Computed values

compound  symmetry  method  remark  highest optical phonon frequency at Γ [cm⁻¹]
Al2 C2 Mo1 Ta3  P3m1, No. 156  PET-OMAD-S (machine-learned potential)  without LO-TO splitting  692